When Si(001) contacted by NiSi2, with Bi segregation is calculated with r2SCAN with HSE06 band edges (remark: this method failed its lab check), the electron barrier is -0.05 eV and the hole barrier is 1.17 eV.
When largely disordered Sr3Ni on amorphous Al2O3 is calculated with r2SCAN with HSE06 band edges (remark: a learned potential made the glass; doubtful), the hole barrier is 5.563 eV.